formula	space group	system	functional	shear elastic modulus [GPa]	elastic modulus (E) [GPa]	measured
B1 Cr1 H1 Li1 O4	Cc, monoclinic	-	r2SCAN+U	119	294	-
V2Os2H3	Pbam	-	r2SCAN	175	439	-
Ca3 La2 Mg1 O12 Ta2	P1, triclinic	-	r2SCAN	71	183	-
intermetallic Fe2Co3Sn	P4/nmm, tetragonal	-	r2SCAN	96	245	-
cesium chromium oxide CsCr3O8	P-3, trigonal	-	r2SCAN+U	21	46	-
zirconium vanadium oxide ZrV3O9	Cc, monoclinic	-	r2SCAN+U	24	59	-
bismuth palladium iridium oxide BiPdIr2O6	Cmmm, orthorhombic	-	r2SCAN	74.9	202	-
intermetallic Li3Pd2Ga4	P-3m1, trigonal	-	r2SCAN	35	92	-
iron oxide Fe2O3	Cmc21, orthorhombic	-	r2SCAN+U	22	60	Fe2O3 (R-3c): shear modulus 91 GPa; Fe2O3 (hematite, R-3c): Young's modulus 200 GPa (approximate)
nickel molybdenum oxide NiMoO3	P-1, triclinic	-	r2SCAN+U	75	198	-
molybdenum manganese carbide Mo3Mn2C	P21, monoclinic	-	r2SCAN	65	165	-
vanadium gallium carbide V3GaC2	P63/mmc, hexagonal	-	r2SCAN	151	368	-
cobalt iron vanadium oxide CoFeVO5	Cmc21, orthorhombic	-	r2SCAN+U	39	104	-
Ge3 Mg2 O8	C2/m, monoclinic	-	r2SCAN	65	171	-
iron boride FeB2	Pmmn, orthorhombic	-	r2SCAN	170	424	-
As2 K2 Si1	Ibam, orthorhombic	-	r2SCAN+rVV10	12	31	-
niobium aluminum carbide Nb5Al2C3	R-3m, rhombohedral	-	r2SCAN	134	330	-
iron titanium oxide Fe3TiO6	Pna21, orthorhombic	-	r2SCAN+U	65	172	-
lutetium copper germanide LuCuGe	P63mc, hexagonal	non-spin-polarized	r2SCAN+rVV10	71.9	177	-
rhodium telluride Rh3Te8	P21212, orthorhombic	-	r2SCAN	35	90	-
Mn3Ir4Ge	R-3m	-	r2SCAN	115	293	-
barium chromium niobium oxide BaCrNb4O8	P4/m, tetragonal	-	r2SCAN	98	251	-
Al1 C28 Li2 S8 V3	R-3, rhombohedral	-	r2SCAN	63	154	-
α-Zn2V2O7	C2/c, monoclinic	-	r2SCAN	32	81	-